Crystal & Symmetry & System & Method & Volume [A^3/atom] \\
\hline
Hf3CN & R-3 & - & LDA & 14 \\
HfO$_{8}$Si$_{2}$Ti & Cmmm, No. 65 & 1/1 SL & SevenNet-0 (machine-learned potential) & 10 \\